First-principles data

Na + Pt system (two neutral atoms in free space), platinum projectile, sodium target at rest, energies in the laboratory system, classical scattering by the repulsive branch of the lowest state identified | scalar-relativistic r2SCAN (remark: not checked against measurements) | Sn at 949 eV: 651 eV Å² | Sn at 2846 eV: 1200 eV Å² | Sn at 9486 eV: 2060 eV Å² | Sn at 28457 eV: 3090 eV Å²
the aqueous conversion of [Cu(C10H12N2O8)]²⁻ (distorted octahedral, doublet, ligand bound by 2 amine N and 4 carboxyl O) to [Cu(C10H12N2O8)(H2O)]²⁻ (square pyramidal, doublet, ligand bound by 2 amine N and 2 carboxyl O), balanced by liquid water; ligand, in any protonation state: ethylenediaminetetraacetate | PBE0-D3(BJ)/SMD//B3LYP-D4 with no outer waters (remark: not checked against measurements) | ΔG°(25 °C): 22.6 kJ/mol
clean (001)-oriented monoclinic HfO2 surface, C atom (in C2H5S; bonded to 2 H, C and S) of reacted EtSH (split into C2H5S (on Hf) and H (on O)), θ = 0.95 nm⁻² | PBEsol ΔSCF on r2SCAN+rVV10 geometries (remark: not checked against measurements; the surface is metastable, as it has a lower form; other products may be lower) | core-level C 1s binding-energy shift (relative to C bonded to 2 H, C and S in gaseous EtSH): -1.18 eV
Te⁻ + I channel of DEA to gaseous TeI | B2GP-PLYP-D3(BJ)//ωB97X-D3(BJ) (remark: not checked against measurements) | thermochemical threshold at 0 K: -0.05 eV
W-substituted In2O3 (Ia-3, 6.25% of the In sublattice, dopant concentration 1.9×10²¹ cm⁻³), periodic supercell, dopant charge state q = 0, site next to 6 O, undoped r2SCAN cell parameters, site point group 2, SOC not included | TASK on r2SCAN geometries (remark: not checked against measurements; another form is close in energy, and other methods may prefer it) | mean energy of the lowest majority-spin W d level in the conduction band (above the valence band edge): 3.09 eV | bottom of the lowest majority-spin W d level in the conduction band (above the valence band edge): 2.99 eV | top of the lowest majority-spin W d level in the conduction band (above the valence band edge): 3.28 eV | lowest majority-spin W d-level occupancy in the CB: 100 % | share on W of the lowest majority-spin W d level in the conduction band: 71 %
InMe3 on the adsorbate-free W(110) surface, coverage 0.88 per nm², reacted: split into InCH3 (on W) and 2 × CH3 (on W), 2 In-C bonds opened | r2SCAN+rVV10 | net Bader charge on the adsorbate's original atoms: -1.05 e | change in work function on adsorption (ΔΦ): -0.83 eV
Ta (Im-3m), free-standing [100] nanowire (d = 1.32 nm), 25-atom repeat unit | PBEsol + non-self-consistent spin-orbit coupling on rescaled r2SCAN geometries (remark: functionals differ widely on its moments) | density of states at the Fermi level: 1.49 states/(eV atom)
a-InGaZnO (In:Ga:Zn = 1:4:1), O atom (bonded to 3 Ga at 1.88 to 1.99 Å), defect-free, melt-quenched sample 1 | r2SCAN with semicore states (remark: such values missed their lab check; a learned potential made the glass) | ¹⁷O quadrupolar coupling constant C_Q: 4.13 MHz
amorphous oxide of In and Ga in the atomic ratio 3:1, O atom (bonded to 2 In and 1 Ga; 3.04 Å from the defect) at an O vacancy holding one H (charge +1; as H on metal; the missing O was bonded to 1 In and 2 Ga; nearest metals Ga at 1.8 Å, Ga at 2.2 Å, In at 2.3 Å, In at 3.2 Å and Ga at 3.2 Å) | HSE06 on r2SCAN geometries (remark: such values missed their lab check; a learned potential made the glass) | ¹⁷O quadrupolar coupling constant C_Q: 5.48 MHz
amorphous oxide of In and Ga in the atomic ratio 1:5, Ga atom (bonded to 5 O; to 6 O without the defect; 2.49 Å from the defect) at an O vacancy (charge +2; the missing O was bonded to 1 In and 2 Ga; nearest metals Ga at 2.0 Å, In at 2.4 Å, Ga at 2.5 Å, Ga at 3.4 Å and Ga at 3.7 Å) | HSE06 on r2SCAN geometries (remark: such values missed their lab check; a learned potential made the glass; the structure isn't a minimum in HSE06; includes a lasting rearrangement of the glass) | ⁷¹Ga QCC (C_Q): 25.2 MHz
interstitial O in amorphous Ga-Zn oxide (Ga:Zn = 5:1), at a site where it rests at charge 0 as a peroxide ion, with O bonded to Ga at 1.84 Å, and O bonded to Ga at 1.87 Å, Ga at 1.93 Å | HSE06 hybrid DFT (remark: a learned potential made the glass; not checked against measurements, and a related check on crystals missed; a single hole may be bound too weakly; one site in one model; a lower form of another sort isn't counted) | correlation energy U: -0.75 eV
H2O2 adsorbed on bare InP(110), coverage 0.68 per nm², intact | r2SCAN+rVV10 (remark: at best metastable, as a reacted form is lower in r2SCAN+rVV10) | shortest O-In bond length between adsorbate and surface: 2.36 angstrom | largest change in d(O–H) from the free to the adsorbed molecule: 0.023 angstrom | largest O-O bond length change, adsorbed minus free molecule: -0.006 angstrom